Simulation summary

LaNi$_{2}$Sn$_{2}$ (space group I4/mmm, No. 139) by DFT (PBEsol) => density of states within about 0.2 eV of the Fermi level 0.798 states/eV per atom